Calculated properties

## amorphous InGaZnO₄ with a low mass density of 5.53 g cm⁻³, O atom (bonded to 2 In and 2 Ga; 3.30 Å from the defect) at interstitial H (charge -1; as H on metal; nearest metals In at 1.8 Å, In at 2.1 Å, Zn at 2.9 Å, In at 3.4 Å and In at 3.5 Å)
DFT (r2SCAN) results
remark: not checked against measurements; a learned potential made the glass; usually not the lowest form at this charge; without the cell's charged background, about 0.2 eV higher per unit of positive charge; with the core hole its sign may differ
initial-state O 1s core-level binding energy shift relative to the O average in the defect-free film: 0.11 eV
initial-state O 1s core-level binding energy shift relative to the same atom in the defect-free structure: -0.21 eV